DFT results

PET-MAD-S 1.6 (machine-learned potential) gives GeIr₂SiTi₂ (P6̄m2) a c44 of 51.68 GPa, an ω_max(Γ) of the simulation cell of 332.9 cm^-1, a polycrystalline Poisson's ratio ν (Hill average) of 0.331, a vL (polycrystal) of 4.841 km s⁻¹, a polycrystalline transverse sound velocity of 2.432 km s⁻¹ and a Debye temperature from elastic constants of 330.8 K.

SevenNet-0 (machine-learned potential) predicts that Zr3Ti3GaSb2 (P-62m) has a c44 of 25.71 GPa and a polycrystalline Poisson's ratio ν (Hill average) of 0.397.

PBEsol gives BaBiHgRb (F4̄3m) a c44 of 16.86 GPa, a polycrystalline Poisson's ratio ν (Hill average) of 0.246, a vL (polycrystal) of 2.426 km s⁻¹, a polycrystalline transverse sound velocity of 1.408 km s⁻¹ and a Debye temperature from elastic constants of 139.4 K.

EAM (force field) predicts that MoTa₃W₃ (R3m) has a c44 of 101.3 GPa, a polycrystalline Poisson's ratio ν (Hill average) of 0.310, a vL (polycrystal) of 4.818 km s⁻¹, a polycrystalline transverse sound velocity of 2.526 km s⁻¹ and a Debye temperature from elastic constants of 329.7 K.